- ordered Hf₀.₅Zr₀.₅O₂ (space group Pc), gallium-strontium pair (Ga_Hf–Sr_Hf), polar orthorhombic phase, Hf and Zr in alternate (001) planes, charge -3: r2SCAN (remark: such values missed their lab check, which had only other elements) initial-state shift in Zr 3d core-electron binding energy (ΔCEBE) from its perfect-crystal value, for a single atom 4.8 Å from the defect center -0.64 eV
- monoclinic zirconium dioxide (space group P2₁/c), rhenium substituting for zirconium, charge +3: r2SCAN (remark: such values missed their lab check, which had only other elements) initial-state shift in Zr 3d core-electron binding energy (ΔCEBE) from its perfect-crystal value, for a single atom 3.4 Å from the defect center 0.65 eV, Zr 3d binding-energy shift from the defect-free crystal in the initial-state approximation (average of 2 atoms 3.5 Å from the defect center, 3rd highest shift of 3 distinct groups at that distance) 0.44 eV, initial-state chemical shift of the zirconium 3d binding energy with respect to the defect-free host, averaged over 2 atoms 3.5 Å from the defect centre (2nd of 3 environments at that distance in descending order of value) 0.54 eV, initial-state ΔEB(Zr 3d), defective minus perfect crystal, for a single atom 3.5 Å from the defect centre (highest signed value of 3 site types there) 0.61 eV, initial-state shift in Zr 3d core-electron binding energy (ΔCEBE) from its perfect-crystal value, for a single atom 3.6 Å from the defect center 0.51 eV, initial-state shift in Zr 3d core-electron binding energy (ΔCEBE) from its perfect-crystal value, for a single atom 4.0 Å from the defect center 0.69 eV